Simulation summary

compound & system & method & remark & log10 of an upper bound on the high-pressure rate constant in s⁻¹ (200 °C) & log10 of an upper bound on the high-pressure rate constant in s⁻¹ (300 °C) & log10 of an upper bound on the high-pressure rate constant in s⁻¹ (400 °C) \\
\hline
gas-phase reaction ReCp(CO)2(NCMe) → ReCp(CO)(NCMe) + CO & NCMe: acetonitrile & a collision-limit estimate on ωB97M-V//PBE0-D3(BJ) & not checked against measurements; a ground state's spin is unsure & -11.5 & -6.3 & -2.7 \\
gas-phase reaction SnCl3(NH2) → SnCl2(NH2) + Cl & - & a collision-limit estimate on ωB97M(2)//PBE0-D3(BJ) & not checked against measurements & -22.4 & -15.6 & -10.7 \\
the gas-phase reaction Cu(acac)(CNMe) → Cu(acac) + CNMe & CNMe: methyl isocyanide, acac: acetylacetonato & a collision-limit estimate on CCSD(T)//PBE0-D3(BJ) & not checked against measurements & -1.6 & 1.8 & 4.2 \\
gas-phase reaction MoCl3(NMe2)2 → MoCl3(NMe2) + NMe2 & - & a collision-limit estimate on r2SCAN-D4//PBE0-D3(BJ) & not checked against measurements & -1.4 & 2.2 & 4.8 \\
gas-phase reaction AlCl2(NEtMe) → AlCl2 + NEtMe & - & a collision-limit estimate on ωB97M-V//PBE0-D3(BJ) & not checked against measurements & -23.6 & -16.1 & -10.8 \\
the gas-phase reaction GeCpMe3 → GeCpMe2 + Me & - & a collision-limit estimate on r2SCAN-D4//PBE0-D3(BJ) & not checked against measurements & -14.8 & -8.9 & -4.8 \\
gas-phase reaction GeH3(NMe2) → GeH3 + NMe2 & - & a collision-limit estimate on r2SCAN-D4//PBE0-D3(BJ) & not checked against measurements & -10.7 & -5.6 & -2.1 \\
gas-phase reaction Ir(MeCp)(C4H6) → Ir(MeCp) + butadiene & C4H6: butadiene & a collision-limit estimate on ωB97M-V//PBE0-D3(BJ) & not checked against measurements & -28.8 & -20.1 & -13.9 \\
the gas-phase reaction Ge(hfac)2 → Ge(hfac) + hfac & hfac: hexafluoroacetylacetonato & a collision-limit estimate on r2SCAN-D4//PBE0-D3(BJ) & not checked against measurements & -13.8 & -7.7 & -3.5 \\
gas-phase reaction [InCl3]2 → 2 InCl3 & - & a collision-limit estimate on ωB97M(2)//PBE0-D3(BJ) & not checked against measurements & 4.2 & 6.7 & 8.5 \\
gas-phase reaction NbF4(NEt2) → NbF4 + NEt2 & - & a collision-limit estimate on CCSD(T)//PBE0-D3(BJ) & not checked against measurements & -14.7 & -8.6 & -4.4 \\
gas-phase reaction Ta(vinyl)Cl4 → TaCl4 + vinyl & - & a collision-limit estimate on PBE0-D3(BJ) & not checked against measurements & -9.4 & -4.5 & -1.1 \\